First-principles data

At the ωB97X-D3(BJ) level, gaseous Co(CO)(NO)(thf)⁺ (doublet, cation of: carbonyl(nitrosyl)(tetrahydrofuran)cobalt) shows a nitrosyl ligand spin population (Hirshfeld) of -0.94 and a Hirshfeld spin population on the tetrahydrofuran ligand of 0.05.